Simulation summary

chalcopyrite silver gallium sulfide, Ga-site Nb, 1 in 8 by r²SCAN → unit cell dimension a 5.753 Å, lattice parameter c 10.52 Å, average distance from the impurity site to the 4 nearest atoms 2.403 Å, per-atom volume change ΔV/V_0 1.154 %
La₂MnCo₃As₄ (No. 115), As-site P (site 2 of 3), 1 in 16 by GGA-PBEsol (remark: not the ground state) → substitution energy E_sub -0.6 eV
Ni₅As (No. 12) by PET-OMat-S (machine-learned potential) → arithmetic mean of the Voigt and Reuss shear moduli 53.29 GPa, Hill-averaged Young's modulus 145.2 GPa, Poisson's ratio ν_H in the Hill approximation 0.363, polycrystalline longitudinal elastic wave velocity v_l 5.248 km s⁻¹, transverse sound velocity v_t of the polycrystalline aggregate 2.435 km s⁻¹, Debye temperature from elastic constants 363.4 K
zinc-blende beryllium selenide (No. 216), Be-site Au, 1 in 27 by PET-OMat-S (machine-learned potential) → substitution energy E_sub 2.6 eV
In₃GaAl₂As₆ (No. 8), neutral vacancy on the Al sublattice (site 1 of 2), 36-atom cell by DFT-LDA (remark: doubtful) → net μ_spin per cell 0.969 Bohr magnetons
LaNbPO (P4/nmm), (100) surface, 6.0 Å film by MS0 (remark: doubtful: it includes the strain energy of another functional's geometry) → E_surf 1.5 J/m^2
W₂Co₃CuNi₂ (No. 5) by SevenNet-0 (machine-learned potential) (remark: doubtful: it relaxed to a cell whose proportions differ from the given one's by over 8%) → transverse sound velocity v_t of the polycrystalline aggregate 2.176 km s⁻¹, Debye temperature from elastic constants 318.6 K
MnPt₁₄Pd (No. 123), neutral vacancy on the Pt sublattice (site 3 of 5), 32-atom cell by BEEF-vdW → D(E) averaged from about 0.4 eV below to about 0.4 eV above E_F 1.356 states/eV per atom, spin polarization near the Fermi level 6.34 %, net μ_spin per cell 8.619 Bohr magnetons, max. atomic spin moment m_s 3.862 Bohr magnetons
Ti₂MnIn(1 1 0) surface (No. 123), 8.5 Å film by r2SCAN-L → D(E) averaged from about 0.2 eV below to about 0.2 eV above E_F 0.714 states/eV per atom
AgCu₂Sn₄, film with its surfaces parallel to the (101̄1) planes, about 7 Å thick (on the ordered crystal's own axes), with Bi for the outermost Sn by GGA-PBEsol → workfunction 4.2 eV
AgGaSe₂ (silver gallium selenide) (No. 12) by r²SCAN → D(E) averaged from about 0.4 eV below to about 0.4 eV above E_F 0.290 states/eV per atom
ScFe₂Pt₉ (No. 123), Pt-site Co (site 4 of 4), 5.56% Co by GGA-PBEsol (remark: not the ground state) → D(E) averaged from about 0.4 eV below to about 0.4 eV above E_F 0.873 states/eV per atom, spin polarization near the Fermi level -21.06 %, net μ_spin per cell 19.32 Bohr magnetons, max. atomic spin moment m_s 3.329 Bohr magnetons